Simulation summary

PBEsol run on silver copper sulfide (P6_3/mmc, hexagonal), at the lattice parameters of NaCuS finished: lowest zone-center optical phonon frequency (negative if imaginary) = -49.29 cm^-1
PET-OMAD-S+D3(BJ) (machine-learned potential) run on ScAsSe3 (P2_1/m, monoclinic) (remark: doubtful) finished: isotropic average of the lattice thermal conductivity tensor at room temperature = 2.424 W m⁻¹ K⁻¹, mean κ_lat of the monoisotopic crystal at room temperature = 2.437 W m⁻¹ K⁻¹
r2SCAN run on Ga5P3Sb2 (R3m), +1% biaxial strain in the (11-20) plane finished: lattice strain Δd/d0 of the (11-20) planes = -0.600 %
AM05 run on CoNi3Ag2 intermetallic (P2/m, monoclinic) finished: electronic density of states near the Fermi level (within about 0.2 eV) = 1.274 states/eV per atom, degree of spin polarisation around EF = -73.03 %, largest local magnetic moment (spin contribution) = 1.823 Bohr magnetons
PBEsol run on GaB2As3 (P3m1, trigonal) finished: volume per atom = 16.3 A^3/atom
r²SCAN+rVV10 run on cesium cobalt oxide (CsCoO2) (P4/nmm, tetragonal) (remark: not the ground state; doubtful: it relaxed to a cell whose proportions differ from the given one's by over 8%) finished: me* = 4.16 m₀
HSE06 run on CrTiSi3C5 (P3m1, trigonal) finished: elastic stiffness c33 = 398.9 GPa, elastic stiffness c44 = 60.81 GPa, largest local magnetic moment (spin contribution) = 2.110 Bohr magnetons, Hill-averaged Poisson ratio = 0.287, longitudinal sound velocity vl (polycrystalline) = 9.650 km/s, polycrystalline transverse sound velocity = 5.275 km/s
PBEsol run on TaCsOBrCl3 (P1, triclinic) finished: bulk modulus = 10 GPa
PBEsol run on ordered Mn2In0.5Al0.5 (Cmmm, orthorhombic) finished: bulk modulus = 194 GPa
TM run on nickel aluminum silicide (NiAl4Si) (P4/mmm, tetragonal) finished: computed band gap = 0.00 eV
r2SCAN run on gold indium tin antimonide (Au2InSn2Sb) (P-4m2, tetragonal) finished: E_f = -0.06 eV/atom
PET-OMat-S (machine-learned potential) run on Sr2Ga3Ge (Pmm2) finished: Hill shear modulus = 34.27 GPa, VRH-averaged elastic modulus E = 80.88 GPa, Hill-averaged Poisson ratio = 0.180, longitudinal sound velocity vl (polycrystalline) = 4.239 km/s, polycrystalline transverse sound velocity = 2.648 km/s, elastic-constant Debye temperature TD = 293.6 K
r2SCAN run on Rh3AsP (I2_12_12_1, orthorhombic), ε_biax = +2.4% in the (100) plane finished: volume per atom = 15.0 A^3/atom
PET-OMat-S+D3(BJ) (machine-learned potential) run on Ga2AlAs3 (I-4m2), at 1 GPa finished: isotropic average of the lattice thermal conductivity tensor at room temperature = 30.20 W m⁻¹ K⁻¹, in-plane (⊥ c) lattice thermal conductivity at room temperature = 32.64 W m⁻¹ K⁻¹, lattice contribution to the c-axis thermal conductivity at room temperature = 25.31 W m⁻¹ K⁻¹, mean κ_lat of the monoisotopic crystal at room temperature = 30.64 W m⁻¹ K⁻¹
HSE06 run on Sc6Mg2NO (Fm-3m, cubic) finished: E_f = -1.09 eV/atom
PBEsol+DMFT run on MnRuNiAl (F-43m), +2.25% uniaxial strain along [001] finished: maximum long-time d-shell magnetic moment in the paramagnetic phase = 3.405 Bohr magnetons, largest instantaneous d-shell magnetic moment = 3.604 Bohr magnetons
MS-B86bl run on anatase-type zirconium dioxide (I4_1/amd, tetragonal), ε_biax = -1.2% in the (110) plane finished: strain energy per atom = 2.461 meV atom⁻¹, mean in-plane stress σ∥ (positive = tensile) = -2.097 GPa
r2SCAN run on As3Se2 (R-3m) (remark: doubtful: it relaxed to a cell whose proportions differ from the given one's by over 8%) finished: E_f = -0.01 eV/atom
optB86b-vdW run on SnBe2SiP4 (I-4, tetragonal) finished: volume per atom = 18.3 A^3/atom
HSE06 run on MgGa4 intermetallic (I4/m, tetragonal) (remark: doubtful: it includes the strain energy of another functional's geometry) finished: E_f = -0.03 eV/atom
r2SCAN run on LiNaKAsS4 (I-4, tetragonal) finished: E_f = -1.02 eV/atom
r²SCAN+rVV10 run on zinc cadmium oxide (ZnCd2O3) (Cmc2_1, orthorhombic) finished: hole effective mass mh* harmonically averaged over directions = 0.210 m₀
r2SCAN run on yttrium scandium tungsten oxide (YSc5WO12) (P1, triclinic), ε_biax = -2% in the (001) plane finished: longest O bond length in the first coordination shell = 2.295 Å, lattice strain Δd/d0 of the (001) planes = 1.868 %
HSE06 run on Mg2NiO3 (Immm), -1.5% uniaxial strain along [100] finished: magnetic moment per atom = 0.00 Bohr magnetons per atom
r2SCAN run on AgCuCdSnSeS3 (P1), +1.5% biaxial strain in the (010) plane finished: strain energy per atom = 2.312 meV atom⁻¹, mean in-plane stress σ∥ (positive = tensile) = 1.050 GPa
PBEsol run on MgZnCd2Te4 (Cm), +1.5% biaxial strain in the (010) plane (remark: doubtful) finished: mean high-frequency relative permittivity = 8.048, static refractive index n(0) averaged over directions = 2.837
mBEEF run on scandium indium aluminum oxide (ScInAl2O6) (P-3m1, trigonal) finished: volume per atom = 10.7 A^3/atom
PBEsol run on MgTiZn2 intermetallic (Fm-3m, cubic) finished: elastic-constant Debye temperature TD = 414.6 K
HSE06 run on KLi2F3 (Immm), +0.8% biaxial strain in the (010) plane (remark: without LO-TO splitting) finished: highest Γ-point phonon frequency = 459 cm^-1
PET-MAD-S 1.6 (machine-learned potential) run on LaYPtPd intermetallic (Amm2, orthorhombic) finished: Hill shear modulus = 21.89 GPa, VRH-averaged elastic modulus E = 59.61 GPa, Hill-averaged Poisson ratio = 0.361, longitudinal sound velocity vl (polycrystalline) = 3.296 km/s, polycrystalline transverse sound velocity = 1.535 km/s, elastic-constant Debye temperature TD = 179.3 K
PET-OMat-S (machine-learned potential) run on VZn2Ga intermetallic (P4/mmm, tetragonal) finished: elastic stiffness c44 = 74.47 GPa, Hill-averaged Poisson ratio = 0.259, longitudinal sound velocity vl (polycrystalline) = 5.207 km/s, polycrystalline transverse sound velocity = 2.971 km/s, elastic-constant Debye temperature TD = 405.8 K
r2SCAN run on yttrium scandium aluminum nitride (YScAl2N4) (R3m, rhombohedral), ε_biax = -2.4% in the (10-10) plane finished: strain energy per atom = 18.59 meV atom⁻¹, mean in-plane stress σ∥ (positive = tensile) = -11.88 GPa